{"compound": "cubic aluminium arsenide", "space_group": "F-43m", "system": "(111)[-1-12] shear loading, all other σij = 0", "method": "DFT-r2SCAN", "remark": "past the first instability in r2SCAN", "shortest Al-As distance (among the unstrained crystal's neighbours, at the highest stress) [Å]": 2.39, "longest Al-As distance (among the unstrained crystal's neighbours, at the highest stress) [Å]": 2.61}
{"compound": "short-circuited oxide capacitor of tetragonal PbTiO3 (001) (P4mm) on SrRuO3(001) and under SrVO3(001), both electrodes with SrO termination", "system": "17 cation planes thick, ending in TiO2, cubic perovskite SrRuO3 and cubic perovskite SrVO3 strained to fit the film, abrupt single-domain model, polarized away from the top interface, reached by spontaneous reversal from the opposite polarity", "method": "r2SCAN+rVV10", "remark": "not checked against measurements", "out-of-plane strain in the film's middle (relative to the bulk at the same in-plane lattice) [%]": -3.3, "mean out-of-plane polar cation-anion offset in the bulk [Å]": 0.41}
{"compound": "otherwise hydrogen-covered silicon (111) face", "system": "band of the Si-H stretch of SiH bonded to three Si (2 modes per cell) at the reacting site after the step B2H6(g) → BH3* + BH3(g) (at two neighbouring top atoms (bare Si and bare Si)), 1.2 nm² surface cell", "method": "r2SCAN+rVV10", "remark": "not checked against measurements; the product may have lower forms", "infrared intensity (per cell, field normal to the surface) [km/mol]": 9.3}
{"compound": "w-ZnO with 2.08% Ce and 2.08% compensating vacancies on the cation sublattice", "system": "0 GPa, one Zn46CeO48 quasirandom supercell, lowest of the unconstrained ferroelectric switching paths found, 48 formula units", "method": "DFT-r2SCAN", "remark": "not checked against measurements", "switching barrier [meV per formula unit]": 54.9}
{"compound": "first transition state in the aqueous cleavage of the Si-O bond of SiF-O at a bridgehead of the cage Si(OSiH2O)3SiH (a cluster model of SiO2) by HF2⁻", "system": "3 further explicit waters, etchant at 1 mol/L, associative path; at this point: Si-F forms", "method": "B3LYP-D4/C-PCM", "Si-O distance (bond to the leaving group) [Å]": 1.671, "magnitude of the imaginary frequency [cm-1]": 142, "Si-F distance (forming bond) [Å]": 2.203, "angle between the forming bond and the bond to the leaving group [degrees]": 177}
{"compound": "amorphous mixed oxide of indium, gallium and zinc in the atomic proportions 2:1:3", "system": "O atom (neighbours Zn at 2.03 Å (which has 4 O), In at 2.10 Å (5 O), Zn at 2.17 Å (5 O), In at 2.17 Å (6 O); 3.36 Å from the defect) at an O vacancy (charge 0; the missing O was bonded to 2 In and 2 Zn; nearest metals Zn at 1.4 Å, In at 1.8 Å, Zn at 1.9 Å, In at 2.5 Å and In at 3.5 Å)", "method": "r2SCAN with a full core hole", "remark": "such values missed their lab check; a learned potential made the glass", "shift of the onset of the O K-edge absorption (relative to the same atom without the defect) [eV]": -0.41, "shift of the centroid of the O K-edge absorption (relative to the same atom without the defect) [eV]": 0.11}
{"compound": "zinc-blende GaP", "space_group": "F-43m", "system": "O on P's site next to interstitial H, charge +1, spin 1/2, about Cs symmetry", "method": "DFT-HSE06", "remark": "this charge is never the stable one", "net spin on all the Ga atoms [electrons]": 0.44, "net spin on all the H atoms [electrons]": 0.25, "net spin on all the O atoms [electrons]": 0.07, "net spin on all the P atoms [electrons]": 0.24}
{"compound": "Ru substituting for Ti at the coincidence interface of C54 TiSi2(001) with Ru(0001)", "system": "interfacial solute concentration 1 atom per 0.79 nm², surface meshes matched 1:3, azimuthal rotation 29.9°, epitaxial strains in Ru of 2% and 1.4%, Miller indices for a < b < c", "method": "DFT-r2SCAN", "remark": "not checked against measurements; an idealized interface, with no sites tried inside the Ru", "segregation energy from a substitutional site in bulk TiSi2 (negative if bound) (most stable site) [eV]": -0.38}
{"compound": "clean Ge(111) 2×2 surface with Ge adatoms", "system": "reaction H2O(g) → OH* + H* (dissociative adsorption; OH goes to the Ge adatom and H to the Ge rest atom) at an adatom and the nearest rest atom (bare Ge and bare Ge), 1.66 nm² supercell", "method": "rev-vdW-DF2//r2SCAN+rVV10", "remark": "r2SCAN+rVV10 missed its lab check on barriers", "activation barrier (from the adsorbed state) [eV]": 0.67, "transition-state energy (relative to the separated reactants) [eV]": 0.43, "reverse barrier [eV]": 0.90}
{"compound": "bare Cu2O(111) surface", "system": "C atom (in C5H8N2; bonded to H, C and N; one of 2 alike) of reacted 1,3-dimethylimidazol-2-ylidene (turned into C5H8N2O (with O from the slab, with no bond to the surface)), adsorbed at a surface density of 0.81 × 10¹⁴ per cm²", "method": "r2SCAN ΔSCF on r2SCAN+rVV10 geometries", "remark": "not checked against measurements; another termination may be more stable; the surface is metastable, as it has a lower form; includes a rearrangement of the slab; other products may be lower; less sure, as electrons probably drifted into a level that the hole pulls down", "core-level C 1s binding-energy shift (relative to C bonded to H, C and N in gaseous IMe) [eV]": 0.47, "final-state (screening) part of the C 1s shift (relative to C bonded to H, C and N in gaseous IMe) [eV]": -1.30}
{"compound": "alpha-germanium(II) selenide", "space_group": "Pnma", "system": "interstitial nitrogen atom", "method": "r2SCAN+rVV10 with HSE06 band edges", "remark": "a lower state may be missing; unreliable, as a larger cell changes the relaxation energy greatly", "relaxation energy (hole capture at charge -3) [eV]": 0.59, "mean phonon energy (hole capture at charge -3) [meV]": 23}
{"compound": "hexagonal tantalum(III) nitride", "space_group": "P-62m", "system": "aluminum impurity atoms dissolved, chemical-potential range limited by precipitation of the pure elements or by vacancies forming spontaneously, without other compounds as competing phases", "method": "RPBE on r2SCAN geometries", "remark": "not checked against measurements; may not be converged with the cell's size; this route is in doubt", "equilibrium activation energy of diffusion as an interstitial, from its most stable site (Ta-rich) [eV]": 8.31, "equilibrium activation energy of diffusion as an interstitial, from its most stable site (N-rich) [eV]": 10.28}
{"compound": "reaction of adsorbed NH3 with adsorbed F to form adsorbed NH2 and adsorbed HF on the Al-terminated (10-11) facet of Ni2Al3", "method": "harmonic transition-state theory on rev-vdW-DF2", "remark": "this method missed its lab check on barriers; a lower minimum lies just before the saddle", "log10 of the forward rate constant in s⁻¹ (200 °C, per site at unit coverages)": -3.1, "log10 of the forward rate constant in s⁻¹ (300 °C, per site at unit coverages)": -0.4, "log10 of the forward rate constant in s⁻¹ (400 °C, per site at unit coverages)": 1.4}
{"compound": "clean GaAs(001)-c(4×4)β", "system": "reaction H2Se(g) → SeH* + H* (dissociative adsorption) at the two atoms of one dimer (bare As and bare As), the dimer is the middle one of its block, 1.28 nm² cell", "method": "HSE06-D3(BJ)//r2SCAN+rVV10", "remark": "not checked against measurements", "adsorption energy before reaction (negative if bound) [eV]": -0.33, "reaction energy (from the separated reactants to the product) [eV]": 0.53}
{"compound": "amorphous In-Ga mixed oxide with a molar In-to-Ga ratio of 2:1", "system": "O atom (neighbours In at 2.04 Å (which has 5 O), In at 2.09 Å (6 O), In at 2.13 Å (5 O); 2.42 Å from the defect) at interstitial H (charge -1; as H on metal; nearest metals In at 1.8 Å, In at 2.0 Å, In at 3.0 Å, In at 3.4 Å and Ga at 3.5 Å)", "method": "LAK ΔSCF on r2SCAN geometries", "remark": "not checked against measurements; a learned potential made the glass; usually not the lowest form at this charge; includes a lasting rearrangement of the glass; without the cell's charged background, about 0.2 eV higher per unit of positive charge", "core-level O 1s binding-energy shift (relative to its element's mean in the defect-free film) [eV]": -0.50}
{"compound": "glassy Hf2Si2O5N2", "system": "reaction Si-O + HCl → Si-Cl + H-O of one molecule with one Si-O bond, at one 1.58 Å bond picked for a low transition state, with the attacked Si bonded to 4 O, and the leaving O to 1 Si and 1 Hf at an angle of 139° to the bond, before the molecule comes", "method": "r2SCAN+rVV10", "remark": "a learned potential made the glass", "Bader charge of the attacked Si [e]": 3.24, "Bader charge of the leaving O [e]": -1.50}
{"compound": "CuBr(110)", "system": "reaction Cu(py)2* + Br* → Cu vacancy + CuBr(py)2(g) (py = pyridine) at a top Cu atom (originally bonded to 3 Br), 1.78 nm² cell", "method": "HSE06-D3(BJ)//r2SCAN+rVV10", "remark": "not checked against measurements; the whole slab distorted, so it may not be the real surface", "desorption energy of the etch product [eV]": 2.26}
{"compound": "heterobilayer with ZrS2 on top of polar CuInP2Se6", "system": "√3×√3 supercell stacked on 1×1 with a 30° rotation, lattice mismatch taken up by the polar layer, whose dipole points away from the ZrS2 on its side without Cu", "method": "r2SCAN+rVV10", "remark": "not checked against measurements", "interlayer binding energy [meV/Å²]": 16.87, "interlayer spacing between the facing atomic planes [Å]": 3.140, "electrostatic potential step (vacuum above minus below) [V]": -0.461, "electron transfer from the polar layer to ZrS2 [×10¹² cm⁻²]": 2.97}
{"compound": "hydroxylated monoclinic HfO2(-111), with 2.3 terminal OH and 2.3 bridging OH per nm²", "system": "band of the skeletal bend at C bonded to two C and N (mixed with the skeletal bend at CH bonded to two C; skeletal bend at Hf bonded to N and six O; the 3rd highest in wavenumber of 3 such; one mode per cell) at the reacting site after the step OH* + aniline → NHPh* + H2O, 1.3 nm² cell", "method": "rev-vdW-DF2", "remark": "not checked against measurements; the product may have lower forms", "infrared intensity (per cell, field normal to the surface) [km/mol]": 0.6}
{"compound": "Al-doped ZnTe (F-43m, 5.6×10²⁰ cm⁻³, 3.12% of Zn sites substituted)", "system": "periodic dopant array, charge state q = 0, cell fixed to the undoped r2SCAN+rVV10 lattice, no SOC", "method": "TASK on r2SCAN geometries", "remark": "not checked against measurements", "calculated band gap of the undoped host [eV]": 2.639}
{"compound": "HF-adsorbed anatase TiO2(001) (7.0 HF/nm², initially bare)", "system": "1.28 nm² supercell", "method": "r2SCAN+rVV10", "remark": "a rebuilt layer, which a real surface needn't reach; the starting surface has a lower form", "mean Bader charge before the modification (surface Ti bonded to 1 F of the added atoms) [e]": 2.29, "mean Bader charge after the modification (surface Ti bonded to 1 F of the added atoms) [e]": 2.38, "mean length of the intact back bonds to O before the modification (surface Ti bonded to 1 F of the added atoms) [Å]": 1.961, "mean length of the intact back bonds to O after the modification (surface Ti bonded to 1 F of the added atoms) [Å]": 1.921}
{"compound": "monoclinic gallium sesquioxide", "system": "magnesium-hafnium pair (Mg_Ga–Hf_Ga), lowest formation energy configuration for each q", "method": "HSEsol", "remark": "not checked against measurements", "relaxation volume (charge 0) [Å³]": 10.4, "slope of the formation energy with tensile biaxial strain in the (001) plane (charge 0) [meV/%]": -168, "slope of the formation energy with tensile strain under uniaxial stress along [100] (charge 0) [meV/%]": -41}
{"compound": "interstitial hydrogen near the interface between HfO2 and Ge(001)", "system": "0.1 Å into the Ge from interface 2, the lower (001) face of Ge against HfO2, bonded to 1 O at charge +1, bonded to 1 O at charge -1", "method": "DFT-HSE06", "remark": "one site in one model; shallow levels aren't counted; includes a wider rearrangement of the stack; its depth differs with its charge", "stable charge across the gap of Ge [e]": 1}
{"compound": "cubic Mg3CdTe4", "space_group": "P-43m", "system": "titanium atom occupying a magnesium lattice site, ordered alloy", "method": "r2SCAN+rVV10 with HSE06 band edges", "remark": "this method missed its lab check", "highest stable charge [e]": 2, "lowest stable charge [e]": 0.00}